Calculated properties

Compound, System, Method, Remark, Result
"thermal ALD of NiAl on Al-terminated NiAl(100) from Ni(CH2CHCH2)Cp, then Al(N(CH3)2)3, then H2", "doses: 10 Pa for 2 s then 100 Pa for 10 s then 100 Pa for 10 s, with 5 s purges", a mean-field microkinetic model on RPBE//rev-vdW-DF2 (worse than guessing on published processes), "this model missed its lab check; growth from the precursor alone may be false; the precursor already loosens a ligand as it lands; the model has no sink for the precursor's carbon, so any that stays limits growth; no growth of NiAl, with solid C favoured; that may be false, as this functional puts deposition too far uphill", net Al growth per cycle (100 °C) 0.00 atoms/nm²; net Ni growth per cycle (100 °C) 0.00 atoms/nm²; net Al growth per cycle (200 °C) 0.00 atoms/nm²; net Ni growth per cycle (200 °C) 0.00 atoms/nm²; net Al growth per cycle (300 °C) 0.015 atoms/nm²; net Ni growth per cycle (300 °C) 0.015 atoms/nm²
thermal ALD of RuAl with alternating doses of Ru(acac)3 (first) and Al(C2H5)3 (second) on the (110) face of RuAl terminated by both aluminum and ruthenium, "doses: 10 Pa for 2 s then 100 Pa for 10 s, with 5 s purges, acac: acetylacetonate", a mean-field microkinetic model on optB88-vdW//rev-vdW-DF2 (worse than guessing on published processes), "this model missed its lab check; the precursor already loosens a ligand as it lands; the model has no sink for the precursor's carbon, so any that stays limits growth; no growth of RuAl, with solid Al2O3 favoured; that may be false, as this functional puts deposition too far uphill", net Al growth per cycle (100 °C) 0.00 atoms/nm²; net Ru growth per cycle (100 °C) 0.00 atoms/nm²; net Al growth per cycle (200 °C) 0.022 atoms/nm²; net Ru growth per cycle (200 °C) 0.00 atoms/nm²
"thermal ALD of CuAl on Al/Cu-terminated η2-CuAl(001) (axes b < c < a) from Cu(P(CH3)3)(acac), then Al(CH3CH(CH2)CH3)3", "doses: 10 Pa for 2 s then 100 Pa for 10 s, with 5 s purges, acac: acetylacetonate", a mean-field microkinetic model on optB88-vdW//rev-vdW-DF2 (worse than guessing on published processes), "this model missed its lab check; growth from the precursor alone may be false; the model has no sink for the precursor's carbon, so any that stays limits growth; saturation is unsure, as dense layers rebuild the surface; growth, off the film's composition, with solid Al2O3 favoured; the co-reactant alone keeps depositing its own metal; not yet steady", net Al growth per cycle (400 °C) 7.0 atoms/nm²; net Cu growth per cycle (400 °C) 1.1 atoms/nm²